LDA run on Mg:HfO₂ in the antipolar Pbca phase, 3.12 cation% Mg, with compensating V_O on 1.56% of O sites, lattice-matched to the polar phase's (111) plane under +1% biaxial strain, own minimum-energy orientation, cation disorder from a single Hf₃₁MgO₆₃ SQS (remark: not checked against measurements) finished: energy relative to the polar orthorhombic Pca2_1 film = -9.7 meV per formula unit